Simulation summary

At the PBEsol level, ScMn₂B₆ [No. 71] shows an electronic DOS in a window of about ±0.2 eV centered on the Fermi energy of 0.395 states/eV per atom, a spin polarization near EF of 22.94 % and a max. atomic spin moment ms of 0.506 μB.
At the PBEsol level, Nb₃W [No. 71] (on the lattice of V3W) shows an electronic DOS in a window of about ±0.2 eV centered on the Fermi energy of 0.669 states/eV per atom and an avg. Fermi velocity vF of 7.394 10⁵ m/s.
According to PBEsol, Ag₃Ga [No. 221] has an electronic DOS in a window of about ±0.2 eV centered on the Fermi energy of 0.320 states/eV per atom, an avg. Fermi velocity vF of 11.05 10⁵ m/s, a Hill shear modulus of 26.90 GPa, an E_VRH of 74.66 GPa, a second-order elastic constant C11 of 126.7 GPa and a second-order elastic constant C12 of 102.8 GPa.
At the mBEEF level, Ca2Au4GaGe3 [P-4m2] (at 4 GPa) (remark: doubtful: the average over energy may be far from the value at the Fermi level itself, and can even change the other way) shows an electronic DOS in a window of about ±0.2 eV centered on the Fermi energy of 0.380 states/eV per atom.
According to PBEsol, CuRuFeAl [No. 216] has an electronic DOS in a window of about ±0.2 eV centered on the Fermi energy of 0.826 states/eV per atom, an avg. Fermi velocity vF of 2.776 10⁵ m/s, a spin polarization near EF of -41.08 %, a Hill shear modulus of 43.66 GPa, an E_VRH of 121.6 GPa and a second-order elastic constant C11 of 191.6 GPa.
At the r2SCAN+rVV10 level, Zr₅Te₄ [No. 87] (+3% uniaxial strain along [100]) shows an electronic DOS in a window of about ±0.2 eV centered on the Fermi energy of 0.610 states/eV per atom.
At the LDA level, Au₂AgCu₂In [No. 156] shows an electronic DOS in a window of about ±0.2 eV centered on the Fermi energy of 0.292 states/eV per atom.
According to r2SCAN+rVV10, RaSrCaFeSe₆ [No. 216] has an electronic DOS in a window of about ±0.2 eV centered on the Fermi energy of 0.522 states/eV per atom, a spin polarization near EF of 7.31 % and a max. atomic spin moment ms of 3.052 μB.
According to WC, ZnZrPd2 [P63/mmc] has an electronic DOS in a window of about ±0.2 eV centered on the Fermi energy of 0.538 states/eV per atom.
According to GAM, Cu4GeSb3 [Pm-3m] (remark: doubtful) has an electronic DOS in a window of about ±0.2 eV centered on the Fermi energy of 0.484 states/eV per atom.
At the r2SCAN level, NbCu3 [Pm-3m] shows an electronic DOS in a window of about ±0.2 eV centered on the Fermi energy of 0.933 states/eV per atom, an avg. Fermi velocity vF of 2.952 10⁵ m/s and a spin polarization near EF of -24.69 %.
According to mBEEF, PbGe₃ [No. 115] (on the lattice of SnGe3) has an electronic DOS in a window of about ±0.2 eV centered on the Fermi energy of 0.064 states/eV per atom.
At the PBEsol+SOC level, Nb₂MoRu [No. 123] (on the lattice of Nb2MoCo) shows an electronic DOS in a window of about ±0.2 eV centered on the Fermi energy of 0.494 states/eV per atom.
At the PBEsol level, NiAgF₄ [No. 65] shows an electronic DOS in a window of about ±0.2 eV centered on the Fermi energy of 0.399 states/eV per atom, a spin polarization near EF of 37.23 %, a Hill shear modulus of 16.38 GPa, an E_VRH of 46.26 GPa, a max. atomic spin moment ms of 1.018 μB and a Poisson's ratio νH in the Hill approximation of 0.412.
At the HSE06 level, Hf₂Te [No. 63] shows an electronic DOS in a window of about ±0.2 eV centered on the Fermi energy of 0.383 states/eV per atom.
According to HSE06, Ru7Ga3 [C2/m] has an electronic DOS in a window of about ±0.2 eV centered on the Fermi energy of 0.386 states/eV per atom.
According to LDA, RuCuZn₂ [No. 225] has an electronic DOS in a window of about ±0.2 eV centered on the Fermi energy of 0.299 states/eV per atom and an avg. Fermi velocity vF of 6.270 10⁵ m/s.
At the PBEsol+SOC level, Sc₃CoAu₂ [No. 123] shows an electronic DOS in a window of about ±0.2 eV centered on the Fermi energy of 0.704 states/eV per atom, a max. atomic spin moment ms of 0.678 μB and a largest absolute orbital contribution to an atom's magnetic moment of 0.044 μB.
According to PBEsol, TiWAl₆ [No. 12] (+1% uniaxial strain along [100], other dimensions held) has an electronic DOS in a window of about ±0.2 eV centered on the Fermi energy of 0.241 states/eV per atom, a strain energy per atom of 1.207 meV per atom and a uniaxial normal stress (compression negative) of 2.615 GPa.
According to PBEsol, CuAlTe₂ (copper aluminum telluride) [No. 160] has an electronic DOS in a window of about ±0.2 eV centered on the Fermi energy of 0.100 states/eV per atom.
According to optPBE-vdW, ZrPt6Cu [P4/mmm] (at 4 GPa) has an electronic DOS in a window of about ±0.2 eV centered on the Fermi energy of 0.855 states/eV per atom.
According to r2SCAN+SOC, RuIrCu₂Al₂ [No. 42] has an electronic DOS in a window of about ±0.2 eV centered on the Fermi energy of 0.489 states/eV per atom.
At the r2SCAN level, CoNiSi₂ [No. 4] (+3.6% shear strain between [010] and [001]) shows an electronic DOS in a window of about ±0.2 eV centered on the Fermi energy of 0.390 states/eV per atom, a strain energy per atom of 4.625 meV per atom and a shearing stress of 3.784 GPa.
According to rVV10, W₂N₃I₃ [No. 6] (remark: doubtful) has an electronic DOS in a window of about ±0.2 eV centered on the Fermi energy of 0.376 states/eV per atom.